Simulation summary

| Crystal | Space group | Functional | Remark | Formation energy referenced to the Cmc21 phases of SrAuP and SrAuAs [meV per atom] |
|---|---|---|---|---|
| orthorhombic ordered SrAuAs0.5P0.5 | Amm2, No. 38 | mBEEF | doubtful: it includes the strain energy of another functional's geometry | 2.007 |